Computed values

crystal, functional, remark, activation enthalpy ΔH‡ at 298 K for the singlet pathway from isolated reactants [kJ mol⁻¹]
gas-phase formation of SiBr3OCH(CH3)2 and HBr from SiBr4 and CH3CH(CH3)OH by protonolysis, PBE0-D3(BJ)//ωB97X-D3(BJ), "the same calculation in ωB97M-V missed its lab check on activation energies; part of the path wasn't followed, so the barrier may be higher", 41.7